DFT results

Within PBEsol, randomly placed Ti atoms on Cu sites in Cu (space group Fm-3m) (12.0 per 100 lattice sites) is found to have a density of states at the Fermi level of 0.52 states/(eV atom).
A Cl atom (bonded to Si, and to Pt of the surface) of intact adsorbed SiMe3Cl on clean (111) surface of platinum (at a coverage of 0.94/nm²) was studied in PBEsol ΔSCF on r2SCAN+rVV10 geometries (remark: not checked against measurements; at best metastable, as a reacted form is lower), where its core-level Cl 2p3/2 binding-energy shift (relative to Cl bonded to Si in gaseous SiMe3Cl, after adding the adsorbate-free surface's work function) equals -0.63 eV.
The Sb-Ga pair (Sb_{Sn}–Ga_{Sn}) in rutile SnO2 (most stable geometry for each charge state) was studied in HSEsol (remark: not checked against measurements), where its lowest principal value of the force dipole tensor at defect charge q = 0 (positive when it dilates the crystal) equals -13.4 eV, its middle principal value of the elastic dipole tensor Pij at q = 0 (positive = expands the crystal) equals -11.0 eV and its elastic dipole tensor, max. principal value (q = 0, > 0 for expansion) equals -7.4 eV.
solid Fe(C15H19O)(C5H5) (C15H19O has SMILES c1c[cH-]c(OC2C3CC4CC(C3)CC2C4)c1) (molecular solid, P21/c, 4 f.u. per primitive cell) was studied in rev-vdW-DF2, where its density ρ equals 1.484 g/cm3 and its unit-cell length along the unique axis equals 13.494 Å.
Those unreacted O-H bonds that were held in place (3 per cell) around the step O-SiMe3* + MoO2Cl2 → O-MoO2Cl* + SiMe3Cl (earlier: SiMe3(NMe2) binds at O-H and loses NMe2 as HNMe2) on α-cristobalite SiO2(101) with 4.9 single silanols per nm² (1.6 nm² cell) was studied in finite-field PBEsol (remark: not checked against measurements; each bond is taken as a local mode), where its total IR int. of their str. modes (before step, out-of-plane E-field) equals 24 km/mol.
The removal of one surface atom as AlF3(g) on initially bare α-Al2O3(1-102), after adsorbing 6.6 HF per nm² (1.22 nm² cell) was studied in r2SCAN+rVV10 (remark: not checked against measurements; an upper bound), where its energy cost of removal at the easiest site found, with any ligands abstracted from the surface equals 5.12 eV.
Within r2SCAN+rVV10, the Si2H6 + clean bixbyite In2O3(111) system (associative (non-dissociative) adsorption at 0.56 nm⁻²) (remark: at best metastable, as a reacted form is lower in r2SCAN+rVV10) is found to have a shortest H(adsorbate)-In(surface) bond length of 2.37 Å, a largest change in Si-H bond length on adsorption of 0.021 Å and a largest change in d(Si–Si) from the free to the adsorbed molecule of 0.007 Å.
Within r²SCAN, Al-for-Si substitution at the (114)[1-10] symmetric tilt grain boundary in WSi2 with the C11b structure (Si-site substitution at the site of greatest compression, GB area per solute 0.82 nm²) (remark: not checked against measurements) is found to have a segregation energy relative to a substitutional site in bulk WSi2 (negative = favorable segregation) of 0.20 eV.
P at the Ti position in rock-salt TiC (space group Fm-3m, No. 225) was studied in r²SCAN (remark: not checked against measurements), where its principal value of the isotropic elastic dipole tensor, P (positive = expansive) equals -5.7 eV.
CH3CH2OH* → CH2CH2OH* + H* on Ru(0001) precovered with 2.9 PF3/nm² (supercell area of 1.02 nm²) was studied in harmonic transition-state theory on rev-vdW-DF2 (remark: this method missed its lab check on clean surfaces' barriers; any barrier to entering the layer is left out), where its log10 γ (reaction probability per gas-phase collision with the surface, no blocking by the layer, 300 °C) equals -0.6.
The reaction Si-H + HCl → Si-Cl + H2 of one molecule with one Si-H bond in silicon-rich hydrogenated amorphous silicon nitride (SiN:H) with 13% H (modelled as Si52N56H16) (mean over 3 typical bonds) was studied in PBE0-D3(BJ) on r2SCAN+rVV10 geometries (remark: barely checked against measurements; the glass is a bond-switching model; probably about 0.2 eV too low, to judge by coupled cluster on molecules; many such bonds gave no path; at some sites a higher saddle may lie on the way), where its TS energy (relative to the isolated molecule and bare glass) equals 1.36 eV and its energy barrier relative to the most stable pre-reaction complex at the bond equals 1.48 eV.
The band of the symmetric Mo-O stretch of O bonded to Ga and Mo (mixed with the Ga-O stretch of O bonded to Ga and Mo; one mode per cell) at the reacting site after the step MoO2Cl2 → MoO2Cl* + Cl* on clean β-Ga2O3(010) slab (1.4 nm² surface cell) was studied in PBEsol (remark: not checked against measurements; other bonds also changed, which the equation doesn't show; the product may have lower forms; rough, from few k-points), where its infrared intensity per cell, sum of the two in-plane polarizations equals 7.5 km/mol.
An ordered alloy with S on 1 of 8 N sites in TiN (space group Fm-3m) (neutral Ti8N7S cell of symmetry Fm-3m) was studied in PBEsol, where its average lattice parameter a referred to the host unit cell equals 4.305 Å.
Within r²SCAN, an In atom (bonded to 6 O; 3.37 Å from the defect) at interstitial H (charge -1; as H on metal; nearest metals Zn at 1.8 Å, In at 2.0 Å, Zn at 2.8 Å, Zn at 3.0 Å and In at 3.0 Å) in non-crystalline In-Zn oxide of metal composition In:Zn = 1:2 (remark: not checked against measurements; a learned potential made the glass; usually not the lowest form at this charge; without the cell's charged background, about 0.2 eV higher per unit of positive charge; with the core hole its sign may differ) is found to have an initial-state In 1s core-level binding energy shift relative to the In average in the defect-free film of -0.26 eV and an initial-state indium 1s core-electron binding energy minus that of the same atom without the defect of -0.13 eV.
Within harmonic transition-state theory on RPBE//rev-vdW-DF2, the elementary step Ru(CO)4* ⟶ Ru(CO)3* + CO* on RuAl(100) (Al termination) precovered with 1.9 CH3CH(CH2)CH3/nm² (supercell area of 1.07 nm²) (remark: an adsorbed state may be short-lived; it may split as it lands; may be too fast, as any rise to the separated fragments isn't counted) is found to have a base-10 logarithm of the forward reaction rate constant in s⁻¹ at 200 °C of 12.1, a base-10 logarithm of the forward reaction rate constant in s⁻¹ at 300 °C of 12.2 and a base-10 logarithm of the forward reaction rate constant in s⁻¹ at 400 °C of 12.2.
Ir_Ta in Al3Ta(110) (Al-terminated, site depth 1.3 Å) was studied in rev-vdW-DF2, where its height of Ir relative to the top atomic plane of the clean surface equals -1.50 Å, its off-site relaxation distance of iridium equals 0.24 Å, its nearest-neighbor Ir–Al distance equals 2.47 Å, its QTAIM charge of Ir equals -3.00 e and its maximum atomic displacement d_max in the host equals 0.14 Å.
An ordered monolayer of the thiol C8H18S (R-SH → RS* + ½ H2, R = octyl) on bare β-Mo2N(001) (5.54 molecules per nm², 1 per cell) was studied in rev-vdW-DF2 (remark: this kind of calculation missed its lab check; r2SCAN+rVV10's magnetism here may be an artefact; such tilts were far too large), where its tail-group tilt (from surface normal) equals 22 °.
WC (space group P-6m2) (WC-type structure, in compression along [0001], other stresses relaxed) was studied in r²SCAN, where its deformation energy (12% compressive strain) equals 554.6 meV/atom, its deformation energy (14% compressive strain) equals 785.5 meV/atom, its deformation energy (16% compressive strain) equals 1064.8 meV/atom, its deformation energy (18% compressive strain) equals 1390.8 meV/atom, its deformation energy (19% compressive strain) equals 1565.1 meV/atom and its deformation energy (20% compressive strain) equals 1736.8 meV/atom.
Within r2SCAN+rVV10 on r2SCAN geometries, an additional nickel atom in the amorphous Zn2SiO4 matrix (ensemble mean over amorphous models, lowest-energy site in each) (remark: not checked against measurements; a learned potential made the glass; charge or spin leaves the guest in some cells; inside a band) is found to have a charge-state transition level (0/1-) referenced to the VBM of 2.83 eV.
a vacant O site with nitrogen introduced, located close to where amorphous Al2O3 meets the (001) face of bixbyite In2O3 (depth into In2O3 (bixbyite) from interface 1: 2.4 Å) was studied in HSE06 (remark: one site in one model; the defect moves or rebonds away from this site), where its net magnetic moment (spin only) in charge state +3 equals 0.00 μB, its shortest bond distance from the N atom, to a neighbouring O, charge state +3 equals 1.415 Å and its IAO-based partial atomic charge on N at total charge +3 equals -0.13 e.
Within rev-vdW-DF2, SiBr3I* → SiBr2I* + Br* on the Mo/Si-terminated (110) surface of tetragonal MoSi2 (remark: the barrier may be too low, as DFT didn't follow the whole path) is found to have a Si–Br distance in the transition state, breaking bond of 3.84 Å, an absolute value of the transition-state imaginary frequency, frozen slab of 29 cm⁻¹, a Bader charge on the adsorbate in the transition state (net) of -0.86 e and a ZPE correction to the forward barrier of 0.00 eV.
Within r2SCAN+rVV10, AlN(0001) with 2.0 × 10¹⁴ HF/cm² adsorbed on an initial termination of 75% Al–OH and 25% Al–H2O (1.00 nm² supercell) (remark: a rebuilt layer, which a real surface needn't reach; the polar slab has an unscreened field; the starting surface has a lower form) is found to have a mean atoms-in-molecules (AIM) charge by Bader partitioning for added H with N coordination number 1 of 0.32 e and an average H–N bond length of added H bonded to 1 N of 1.015 Å.
Within harmonic transition-state theory on RPBE//rev-vdW-DF2, the SiH2CH3–H bond-breaking step SiH3CH3* → SiH2CH3* + H* on Si-terminated CoSi2(111) with 3.4 acac nm⁻² preadsorbed (1.49 nm² cell, acac: acetylacetonate) (remark: the layer has a lower arrangement that the search missed) is found to have a log10 γ (reaction probability per gas-phase collision with the surface, no blocking by the layer, 300 °C) of -25.6.
Rh in place of one Ni atom in the top plane of the Ni-terminated δ-Ni2Si(100) surface (axes b < a < c) was studied in rev-vdW-DF2 (remark: this method missed its lab check on pure metals; the clean slab may be magnetic; run without spin, though it may be magnetic), where its Rh-on-Ni substitutional formation energy E_form with chemical potentials from the elemental solids (Ni ferromagnetic) equals -0.11 eV.
Within r2SCAN+rVV10 on rescaled r2SCAN geometries, interstitial C in ZrB2 (space group P6/mmm, No. 191) (P_CH4 = P_H2 = 1 bar, solid solution only, compounds not considered) (remark: not checked against measurements) is found to have a log10 of the carbon solubility (atoms per host atom) at 100 °C of -67.8, a log10 of the carbon solubility (atoms per host atom) at 400 °C of -35.3 and a log10 of the carbon solubility (atoms per host atom) at 800 °C of -20.0.
Within harmonic transition-state theory on r2SCAN+rVV10//rev-vdW-DF2, the reaction dmap* → CH3CHCH2N(CH3)CH3* + O* on Ni/Si-terminated NiSi(010) (axes b < a < c) (dmap: 1-dimethylamino-2-propoxide) (remark: the same calculation in rev-vdW-DF2 missed its lab check on barriers) is found to have a base-10 logarithm of the forward reaction rate constant in s⁻¹ at 200 °C of -0.8, a base-10 logarithm of the forward reaction rate constant in s⁻¹ at 300 °C of 1.7, a base-10 logarithm of the forward reaction rate constant in s⁻¹ at 400 °C of 3.5 and a log10 of the reverse rate coefficient in s⁻¹ per surface site at 300 °C, for unit coverages of the reacting species of -10.1.
The Li-Ag pair (Li_{Zn}–Ag_{Zn}) in ZnO (charge -1, spin 1/2, about Cs symmetry, nucleus: Li with 4 O at 1.92 to 2.09 Å, part of the defect, 2.87 Å from the atom with the most spin) was studied in HSE06, where its ⁷Li principal hyperfine coupling constant of smallest magnitude equals 0.85 MHz, its A(⁷Li) principal value (middle in magnitude) equals -1.71 MHz and its largest-magnitude principal component of the ⁷Li HFC tensor equals -2.90 MHz.
oxygen vacancy in amorphous indium–tungsten oxide (In:W atomic ratio 14:1) was studied in r²SCAN (remark: a learned potential made the glass; not checked against measurements), where its standard deviation across sites of the minimum activation energy for a single vacancy jump, in the +2 charge state equals 0.31 eV.
Within r²SCAN, S hopping between interstitial positions in W (space group Pm-3n, No. 223) (at the top of the highest barrier on the 3D diffusion pathway, 5 W neighboring S) is found to have a partial charge on sulfur from Bader analysis of -1.23 e and a QTAIM atomic basin volume of S of 13.2 Å³.
Within LAK ΔSCF on r2SCAN geometries, a hydroxyl's O at interstitial H (charge +1) in non-crystalline Ga-Zn oxide of metal composition Ga:Zn = 5:1 (remark: a learned potential made the glass; without the cell's charged background, about 0.2 eV higher per unit of positive charge; some sites include a lasting rearrangement of the glass) is found to have a mean O 1s core-level binding-energy shift over 33 sites (relative to the O mean in the defect-free film) of 1.53 eV, an O 1s core-level binding energy shift relative to the O average in the defect-free film (minimum over 33 sites) of 0.71 eV, a highest O 1s core-level shift among 33 sites, relative to the mean O 1s binding energy of the defect-free film of 2.55 eV, a ΔEB(O 1s) relative to the O average in the defect-free film (mean of the 24 sites coordinated to 2 Ga) of 1.59 eV, an average O 1s BE shift for the 3 sites with 2 Ga and 1 Zn nearest neighbors (vs. the O mean in the defect-free film) of 1.42 eV and an average O 1s BE shift for the 4 sites with 1 Ga and 1 Zn nearest neighbors (vs. the O mean in the defect-free film) of 1.27 eV.
The reaction Te (adatom) + P (top layer) → Te (top layer) + P (adatom) (incorporation of an adatom) on InP(110) clean surface (1.47 nm² supercell) was studied in RPBE//r2SCAN+rVV10 (remark: not checked against measurements), where its ΔE of incorporation (negative = energetically favorable) equals 0.16 eV.
Within r²SCAN, an O atom (bonded to 2 In and 2 Zn; 2.68 Å from the defect) at an O vacancy holding two H (charge 0; as two H on metals; the missing O was bonded to 2 In and 2 Zn; nearest metals Zn at 1.9 Å, In at 2.2 Å, In at 2.5 Å, Zn at 2.7 Å and Zn at 3.6 Å) in non-crystalline In-Zn oxide of metal composition In:Zn = 1:5 (remark: not checked against measurements; a learned potential made the glass; with the core hole its sign may differ) is found to have an initial-state O 1s core-level binding energy shift relative to the O average in the defect-free film of 0.01 eV and an initial-state oxygen 1s core-electron binding energy minus that of the same atom without the defect of -0.15 eV.